Calculated properties

| compound | space group | case | method | result |
|---|---|---|---|---|
| BaCoS2O8 | No. 12 | V_O⁰ defect (site 3 of 3), 36-atom cell | PBEsol+DMFT | maximum long-time d-shell magnetic moment in the paramagnetic phase 2.897 Bohr magnetons; largest equal-time local magnetic moment of any d shell 2.918 Bohr magnetons |
| NbPtAu (010) | No. 63 | 14.9 Å film | PBEsol+DMFT | maximum long-time d-shell magnetic moment in the paramagnetic phase 0.204 Bohr magnetons; largest equal-time local magnetic moment of any d shell 1.779 Bohr magnetons; effective mass enhancement 1.099 |
| HCoOCl | No. 186 | - | PBEsol+DMFT | maximum long-time d-shell magnetic moment in the paramagnetic phase 2.892 Bohr magnetons; largest equal-time local magnetic moment of any d shell 2.910 Bohr magnetons |
| TiMnFe4 | No. 216 | - | PBEsol+DMFT | maximum long-time d-shell magnetic moment in the paramagnetic phase 3.557 Bohr magnetons; largest equal-time local magnetic moment of any d shell 3.717 Bohr magnetons |